Computed values

1. substitutional N_O near the interface of SiO₂ on a Si₃N₄ substrate, 0.3 Å from interface 2 in a-SiO₂, coordinated by 2 Si: HISS (remark: one site in one model; one charge is only metastable; the same calculation in HSE06 missed its lab check) (+1/0) charge transition level above the a-Si₃N₄ VBM -0.85 eV